crystal, symmetry, system, method, remark, result
bulk CdF2 crystal, Fm-3m, etch reaction CdF2(s) + 2 HNMe2(g) → Cd(NMe2)2(g) + 2 HF(g), HSE06-D3(BJ)//r²SCAN+rVV10, only r2SCAN+rVV10 has a lab check's verdict, overall reaction energy per atom removed 4.17 eV
luzonite Ga0.75Al0.25As, -, "Pd-on-Al substitution, an ordered alloy", DD-RSH-CAM, -, zero phonon line (electron capture at charge 0) 1.18 eV
amorphous Al2O3 on amorphous InGaZn4O7, -, O atom (bonded to 3 Al at 1.88 to 1.95 Å and 1 Zn at 2.22 Å; 5.1 Å from the defect's centre; 0.6 Å into the amorphous Al2O3 from the interface) at an O vacancy (charge 0; 1.0 Å into the amorphous InGaZn4O7 from the interface) in a stack, PBEsol ΔSCF on HSE06 geometries, atoms' shifts narrowly missed their lab check; one small model of the interface; includes a wider rearrangement of the stack; atoms move off their sites, core-level O 1s binding-energy shift (relative to the same atom without the defect) 1.22 eV; initial-state part of the O 1s shift (relative to the same atom without the defect) 1.42 eV; final-state (screening) part of the O 1s shift (relative to the same atom without the defect) -0.20 eV
AlCu3, "Pmmn, #59", "unsupported (001) film with a thickness of 1.34 nm, made, with the a axis shorter than b, 12 atomic layers, both faces Al/Cu-terminated and cut 0.77 Å above the next Cu layer", DFT-r2SCAN, -, density of states at the Fermi level 0.265 states/(eV atom)
Mo (molybdenum), "Im-3m, #229", "(100) cleavage through a layer of substitutional Ir on Mo sites, 2.52 Ir per nm² or 1 per 4 primitive cells of the plane, neutral cell, cut between atomic planes 1.58 Å apart", RPBE on rescaled r²SCAN geometries, not checked against measurements; may be of another magnetic state, "change in the rigid work of separation per Ir atom (from the pure crystal's) -1.44 eV; peak traction (in rigid separation, estimated at r2SCAN's peak opening) 34.4 GPa; relative change in the peak traction (from the pure crystal's, estimated at r2SCAN's peak opening) -7.4 %"
TiAl3 (titanium trialuminide), "I4/mmm, #139", "decohesion between adjacent (101) planes, D022 structure, cut between atomic planes 0.87 Å apart, with Al outermost on both sides", RPBE on rescaled r²SCAN geometries, not checked against measurements; may be of another magnetic state, "relaxed work of separation (both faces together, in the 1×1 cell) 3.46 J/m²; rigid work of separation (both faces together, unrelaxed) 3.62 J/m²; peak traction (in rigid separation, estimated at r2SCAN's peak opening) 21.5 GPa"
gaseous MnCp(CO)2(PH3), -, name: dicarbonyl(cyclopentadienyl)(phosphine)manganese, binary-encounter-Bethe (BEB) theory on Hartree-Fock orbitals with an ωB97M-V threshold, not checked against measurements; its ionization threshold is unsure, total electron-impact ionization cross section at 8 eV 0.108 Å²; total electron-impact ionization cross section at 10 eV 0.608 Å²; total electron-impact ionization cross section at 12 eV 1.47 Å²; total electron-impact ionization cross section at 15 eV 3.02 Å²; total electron-impact ionization cross section at 20 eV 7.19 Å²; total electron-impact ionization cross section at 30 eV 14.4 Å²
Ni2Al3, P-3m1, "F trapped at a vacancy of Ni, F next to 2 Al, including the vacancy's formation, F taken from HF with release of H2, removed Ni referred to the pure element", DFT-r2SCAN, not checked against measurements, solution energy (without zero-point energy) 1.29 eV; solution energy (with zero-point energy) 1.23 eV
bare β-Si3N4 (10-10) surface, -, "Cl atom (bonded to Si; one of 3 alike) of intact adsorbed SiCl4, coverage 0.76 per nm²", HSE06 ΔSCF on r²SCAN+rVV10 geometries, "its lab check passed, but had no case like this; at best metastable, as a reacted form is lower", "core-level Cl 2p3/2 binding energy (from the vacuum level of the adsorbate-free surface, calibrated to one measured line) 206.76 eV"
GaN (gallium(III) nitride), -, "Ca–S defect pair (Ca_Ga–S_N), charge +1, spin 1/2, about Cs symmetry, nucleus: N with 3 Ga at 1.95 to 2.02 Å and 1 Ca at 2.22 Å, with the most spin", DFT-HSE06, -, net p spin on the atom (in its PAW sphere) 0.506 electrons
rupture of the silicon–carbon bond of the low-k organosilicate model compound Si(OSiH3)(OH)2-CH3 by H3PO4 in an aqueous medium, -, "3 further explicit waters, etchant at 1 mol/L, an alternative to the lowest path found, dissociative path", ωB97M-V/C-PCM//B3LYP-D4, "this method missed its lab check; rough, as a constrained structure stands in for a saddle", Gibbs energy barrier at 25 °C (largest rise from the reactants or any minimum reached first) 184.8 kJ/mol
amorphous SiO2 with 1.4 free OH groups per nm², -, "one impact of a neutral 50 eV Ar atom, incident at 30° from the normal, on a line that passes 1.65 Å from O 0.6 Å below the top and 1.90 Å from Si 1.2 Å below the top, slab at 0 K, at the moment of the greatest force on the projectile", r²SCAN+rVV10 on r²SCAN geometries, "not checked against measurements; one trajectory, not a mean; a learned potential made the glass", potential energy (relative to the slab at rest and the projectile far away) 22.18 eV
hexagonal germanium oxide, -, "F–vacancy defect pair (F_O–V_O), charge 0, spin 1/2, about C1 symmetry, nucleus: Ge with 2 O at 1.78 to 1.79 Å, 2.77 Å from the atom with the most spin", DFT-HSE06, this charge is never the stable one; the isotropic part lacks core polarization, principal ⁷³Ge hyperfine value (smallest in size) -465 MHz; principal ⁷³Ge hyperfine value (middle in size) -472 MHz; principal ⁷³Ge hyperfine value (largest in size) -505 MHz
O-vacancy defect in an a-In-Ta-O film composition of In:Ta = 5:1 (atomic), -, -, HSE06 (relaxed in HSE06), a learned potential made the glass; not checked against measurements, "standard deviation over sites of the lowest single-hop barrier (charge +2, the vacancy moves) 0.34 eV"
H/Si(110) (H-capped everywhere but the reacting site), -, "band of the Si-H stretch of SiH bonded to three Si (2 modes per cell) beside the reacting site before the step BH3(g) → BH2* + H* (at two bonded surface atoms (bare Si and bare Si)), 1.3 nm² cell", r²SCAN+rVV10, -, harmonic wavenumber (intensity-weighted mean) 2135 cm-1; anharmonic wavenumber (Morse estimate) 2055 cm-1; harmonic wavenumber with D in place of H 1535 cm-1
bare monoclinic-phase HfO2 (001) substrate, -, "Cl atom (bonded to Zr) of intact adsorbed ZrCl4, coverage 0.95 per nm²", r²SCAN on r²SCAN+rVV10 geometries, "the surface is metastable, as it has a lower form; partly dissociated, with a bond stretched by over 18%; a bond of the surface opens", "Bader charge of Cl (ground state) -0.62 e; Bader charge of Cl (with the core hole, counting its charge) 0.09 e; adsorbate's gain of Bader electrons with the core hole (which overstates the charge transfer) 0.27"
N vacancy with added H and F near the interface of Al2O3 on GaN(0001), -, "1.5 Å into the GaN from interface 1, the Ga face, (0001), of GaN against Al2O3", DFT-r2SCAN, one site in one model; a metastable level in HSE06; the same calculation in HSE06 missed its lab check, transition level above valence band of GaN (0/-1) 1.51 eV
additional N atom in a-Ta75Si25, -, "in one cell, at the most stable site, with nearby atoms Ta 2.09, Ta 2.11, Ta 2.17, Ta 2.18, Ta 2.26, Ta 2.26 Å away, without zero-point energy", PBEsol on rescaled r²SCAN geometries, not checked against measurements; a learned potential made the glass, "solution energy at the most stable site (per atom, from N2 gas) -2.98 eV"
Rh (metallic rhodium), "Fm-3m, #225", "unsupported (110) film with a thickness of 1.21 nm, made, 9 atomic layers, with 9.8 F atoms/nm² adsorbed in an ordered layer on the top face, 300 K, current along [1-10]", RPBE on rescaled r²SCAN geometries, not checked against measurements; functionals differ widely on its moments, ballistic conductance per width 23.0 G₀/nm; ballistic conductance per cross-sectional area 1.45 ×10¹⁵ S/m²; ratio to the bulk's ballistic conductance per area 0.643; ratio to the bulk's conductivity (at the same constant relaxation time) 0.445; ratio to the clean film's ballistic conductance (along the same crystal direction) 0.867
"SiH4(ads) → SiH3(ads) + H(ads) on TaSi2(10-12) (Si termination, Ta precoverage 17.7 nm⁻²)", -, 1.53 nm² cell, r²SCAN+rVV10//rev-vdW-DF2, the same calculation in rev-vdW-DF2 missed its lab check on clean surfaces' barriers; an adsorbed state may be short-lived; it may split as it lands; the layer has a lower arrangement that the search missed, activation barrier from the adsorbed reactant 0.05 eV
the aqueous cleavage of the Ga-P bond of Ga(OH)2(H2O)-PH2 (a cluster model of GaP) by H3PO4, -, "4 further explicit waters, etchant at 1 mol/L, a path on which the metal first binds the new group", r²SCAN-D4/SMD//B3LYP-D4, this method missed its lab check; includes the metal's uptake of water; the metal may hold too few waters, "Gibbs energy of the reactant complex relative to the separated reactants (25 °C) -35.6 kJ/mol; Gibbs energy of the first transition state relative to the separated reactants (Ga-O forms, 25 °C) -4.6 kJ/mol; Gibbs energy of the first intermediate relative to the separated reactants (with the bond whole and a new group other than water on the metal, 25 °C) -45.4 kJ/mol; Gibbs energy of the second transition state relative to the separated reactants (H transfer, 25 °C) 6.6 kJ/mol; Gibbs energy of the second intermediate relative to the separated reactants (with the bond whole and a new group other than water on the metal, 25 °C) -18.1 kJ/mol; Gibbs energy of the product complex relative to the separated reactants (25 °C) -40.0 kJ/mol"
amorphous oxide of In and Ga in the atomic ratio 1:5, -, "O atom (neighbours Ga at 1.85 Å (which has 4 O), Ga at 1.96 Å (5 O), In at 2.13 Å (5 O)), defect-free, quenched sample 2, 1 eV broadening, energy scale calibrated to ZnO's measured peak", r²SCAN with a full core hole, such values missed their lab check; a learned potential made the glass, onset of the O K-edge absorption (where the cross-section reaches 0.25 Mb) 532.11 eV; centroid of the O K-edge absorption (over 528 to 548 eV) 538.86 eV; peak energy of the O K-edge absorption (1st of 3 peaks) 533.4 eV; peak energy of the O K-edge absorption (2nd of 3 peaks) 536.3 eV; peak energy of the O K-edge absorption (3rd of 3 peaks) 540.9 eV
InP (indium(III) phosphide), "F-43m, #216", "P recoil, bonded to 4 In, 144-atom cell at 0 K, kicked along [0.75 0.4 1], 54° from pointing at a bonded neighbour, on a line that passes 1.4 Å from the P atom 3.9 Å ahead, one trajectory after a recoil of 14.3 eV", r²SCAN molecular dynamics, -, "number of vacant In sites left 0.00; number of vacant P sites left 1; number of atoms left out of place (interstitial, shifted or on another element's site) 1; number of atoms that took a like atom's site 0.00; final distance of the struck atom from its site 5.9 Å"
interstitial Ca in amorphous TiO2, -, "charge +2, mean over cells", DFT-r2SCAN, a learned potential made the glass, Bader charge of Ca (at the transition state of migration) 1.59 e; net spin moment (at the transition state of migration) 0.0 μB; distance from Ca to its nearest atom (at the transition state of migration) 2.14 Å; strain energy of the glass (at the transition state of migration) 3.56 eV